Calculated properties

Formula	System	Theory	Remark	Result
β-Si3N4(0001) with 6.0 × 10¹⁴ NH2/cm² and 6.0 × 10¹⁴ NH/cm²	etch step (*N)2(*NH)Si(CF3) + H2O(g) → (*N)2(*NH)Si(OH) + CHF3(g) (H2O replacing CF3), 1.50 nm² cell	r2SCAN+rVV10	-	length of the new silicon–oxygen bond in the reaction product 1.64 Å
non-crystalline SiO2 bearing 4.1 surface OH groups per nm²	reaction O-SiH2Me* + H2O → O-SiHMe(OH)* + H2 (co-reactant's ligand exchange; following O-H* + SiH3Me → O-SiH2Me* + H2; the grafted Si is bonded to one O of the surface), 1.45 nm² cell	r2SCAN+rVV10	one patch of a glass that a learned potential made	length of the new silicon–oxygen bond in the reaction product 1.65 Å; length of the new hydrogen–oxygen bond in the reaction product 0.98 Å
amorphous Si2N2O with 1.7 NH2, 3.4 OH and 3.4 NH per nm²	etch step (*NH)2(*O)Si(OH) + H2O(g) → (*NH)2Si(OH)2 + *OH (H2O breaking the Si-O back bond), at the Si that starts bonded to O at 1.62, O at 1.66, N at 1.70 and N at 1.73 Å, whose 1.66 Å bond breaks, 1.18 nm² cell	r2SCAN+rVV10	its edge-sharing tetrahedra may be unusually reactive; one patch of a glass that a learned potential made; one site of one small amorphous model; the surface is metastable, as it has a lower form	length of the new silicon–oxygen bond in the reaction product 1.62 Å; length of the new oxygen–hydrogen bond in the reaction product 0.99 Å
amorphous InGaZnO4 with 6.9 OH per nm²	reaction O-H* + SiMe3(NHSiMe3) → O-SiMe3* + SiMe3(NH2) (first ligand exchange), 1.16 nm² cell	r2SCAN+rVV10	one patch of a glass that a learned potential made	length of the new silicon–oxygen bond in the reaction product 1.67 Å
hydroxylated monoclinic-phase ZrO2(-111) slab with 2.3 on-top OH, 2.3 bridging OH and 2.3 H2O per nm²	reaction O-H* + SiH2(NEt2)2 → O-SiH2(NEt2)* + HNEt2 (first ligand exchange), 1.33 nm² cell	r2SCAN+rVV10	-	r(Si-O), bond formed, in the product geometry 1.61 Å